Computed values

With DFT-r2SCAN, we obtain for the (010) surface of Ba3Ag2Sn2 (space group C2/m) (9.9 Å film) a surface energy γ of 0.63 J m⁻².
Calculations on the (11-20) Zr3NbGa2C2 surface (space group P3m1) (6.5 Å film) with r²SCAN+D3(BJ)+SOC (remark: doubtful: it includes the strain energy of another functional's geometry) yield a surface energy γ of 2.35 J m⁻².
With DFT (LDA), we obtain for the (010) Na2CuF4 surface (space group P2_1/c) (9.2 Å film) (remark: doubtful: it includes the strain energy of another functional's geometry) a surface energy γ of 0.73 J m⁻².
With r²SCAN+SOC, we obtain for the (110) HfZr4Zn surface (space group P4/mmm) (8.9 Å film) (remark: doubtful: it includes the strain energy of another functional's geometry) a surface energy γ of 1.64 J m⁻².
With DFT-PBEsol, we obtain for the (100) surface of Mg4CuZn (space group I422) (16.4 Å film) a surface energy γ of 1.04 J m⁻².
Calculations on the (001) Hf4TiN4 surface (space group I4/m) (9.0 Å film) with WC (remark: doubtful: it includes the strain energy of another functional's geometry) yield a surface energy γ of 1.83 J m⁻².
Calculations on the (001) MgHf4N5 surface (space group I4/m) (8.9 Å film) with DFT-HSE06 (remark: doubtful: it includes the strain energy of another functional's geometry) yield a surface energy γ of 1.52 J m⁻².
Calculations on the (100) BaAg2AlSe4 surface (space group I222) (10.4 Å film) with DFT-PBEsol (remark: doubtful: a label or description may not fit the structure that was computed) yield a surface energy γ of 0.38 J m⁻².
With DFT-r2SCAN, we obtain for the (10-10) surface of Ga6SbAs5 (space group P31m) (18.2 Å film) a surface energy γ of 0.62 J m⁻².
Calculations on the (11-20) ordered Ga0.5Al0.5As0.5Sb0.5 surface (space group R3m) (10.4 Å film) with HSE03 (remark: doubtful: it includes the strain energy of another functional's geometry) yield a surface energy γ of 0.57 J m⁻².
With DFT-HSE06, we obtain for the (110) Ti3CN2 surface (space group Cmcm) (8.0 Å film) (remark: doubtful: it includes the strain energy of another functional's geometry) a surface energy γ of 2.20 J m⁻².
Calculations on the (100) CaRhSb2 surface (space group P4/nmm) (8.6 Å film) with vdW-DF3-opt1 (remark: doubtful: it includes the strain energy of another functional's geometry) yield a surface energy γ of 0.78 J m⁻².
Calculations on the (001) surface of LaBiO4 (space group C2/c) (6.2 Å film) with DFT-HSE06 yield a surface energy γ of 0.97 J m⁻².
Calculations on the (100) surface of NbWB (space group Cmcm) (8.1 Å film) with DFT-PBEsol yield a surface energy γ of 4.24 J m⁻².
Calculations on the (100) surface of Ag3AsSe4 (space group Pmn21) (4.0 Å film) with DFT (LDA) (remark: doubtful: it includes the strain energy of another functional's geometry) yield a surface energy γ of 0.50 J m⁻².
With r²SCAN+D4, we obtain for the (0001) lanthanum sesquioxide surface (space group R-3c) (10.3 Å film) a surface energy γ of 1.17 J m⁻².
With DFT-PBEsol, we obtain for the (100) Pd8CuIn2 surface (space group C2/m) (20.0 Å film) a surface energy γ of 1.56 J m⁻².
Calculations on the (11-20) Co4NiCu surface (space group P3m1) (4.9 Å film) with SOGGA (remark: doubtful: it includes the strain energy of another functional's geometry) yield a surface energy γ of 2.90 J m⁻².
Calculations on the (0001) hafnium digermanide surface (space group P6_222) (11.6 Å film) with DFT-PBEsol yield a surface energy γ of 1.76 J m⁻².
With PET-OMat-S (machine-learned potential), we obtain for the (010) marcasite-type cobalt diselenide surface (14.3 Å film) a surface energy γ of 0.36 J m⁻².
Calculations on the (11-20) BaSrPtSi surface (space group R3m) (8.5 Å film) with DFT-r2SCAN yield a surface energy γ of 0.62 J m⁻².
With vdW-DF3-opt2, we obtain for the (100) La4Ag3Sn surface (space group I4/mmm) (13.5 Å film) (remark: doubtful: it includes the strain energy of another functional's geometry) a surface energy γ of 0.90 J m⁻².
With r²SCAN+SOC, we obtain for the (010) Sc4BBr3Cl2 surface (space group C2/m) (3.6 Å film) (remark: doubtful: it includes the strain energy of another functional's geometry) a surface energy γ of 0.74 J m⁻².
With PET-OMat-S (machine-learned potential), we obtain for the (010) surface of W3Mo2Ni (space group Amm2) (4.8 Å film) a surface energy γ of 3.09 J m⁻².